Calculated properties

At the HSEsol level, Ti2CoNi (Amm2, #38) (remark: doubtful: it includes the strain energy of another functional's geometry) shows an energy of mixing ΔE_mix (reference states: TiCo and TiNi, both in space group Cmcm) of 25.43 meV/atom.